DFT results

| Crystal | Theory | d_min(C–Si), adsorbate C to surface Si [angstrom] | Length of the Si–H bond in the adsorbed state [angstrom] | Length of the Si–C bond in the adsorbed state [angstrom] | Largest C-C bond length inside the adsorbate [angstrom] |
|---|---|---|---|---|---|
| cyclo[CH(SiH3)CHCHCHCH] adsorbed on Si-terminated CoSi2(111) | rev-vdW-DF2 | 2.03 | 1.49 | 1.90 | 1.54 |